With r2SCAN+rVV10, we obtain for the ligand transfer F* + Hacac → acac* + HF, which hands acac to a top Hf atom (originally bonded to 6 F) on HfF₄ (amorphous) (simulation cell with a 1.39 nm² cross-section parallel to the surface) (remark: this method missed its lab check on barriers; a higher saddle may lie on the way; one site of one small amorphous model) an activation barrier relative to the adsorbed state of 0.76 eV, a relative energy of the transition state, with the separated reactants as zero of -1.06 eV, a barrier for the reverse step, starting from the adsorbed products of 0.17 eV and a highest overall barrier between any state and a later state, with the desorption step counted of 1.01 eV.
Calculations on cleavage fracture on (110) planes in indium arsenide [F4̄3m] with DFT-r2SCAN (remark: this method missed its lab check; leaves out plastic flow and lattice trapping) yield an ideally brittle (Griffith) mode I toughness, minimised over crack front orientation of 0.292 MPa m^0.5 and a maximum Griffith mode-I fracture toughness over crack-front directions of 0.316 MPa m^0.5.